Computed values

We ran r2SCAN meta-GGA on Mn3Ir5 (space group Cmmm) and found that its density ρ is 16.97 g/cm³, its energy above the convex hull of competing phases is 36 meV/atom, its cohesive energy (E_coh) is 5.97 eV/atom and its DOS at the Fermi level is 0.77 per eV per atom.

When TiIr2O7 (space group No. 15) is calculated with r2SCAN+rVV10, the maximum on-site magnetic moment is 0.29 μB, the magnetisation μ_0M is 0.00 T, the abs(P(E_F)) is 0.00 % and the E(lowest non-FM order) − E(FM) is -16 meV per magnetic atom.

We ran HSE06 hybrid DFT on K4CuSb3 (space group No. 2) and found that its computed E_g (direct) is 1.26 eV and its computed electronic band gap E_g with SOC included is 1.19 eV.

We ran r2SCAN+rVV10 on PtSi2P4 (space group No. 164) and found that its ΔE_f is -0.3 eV/atom.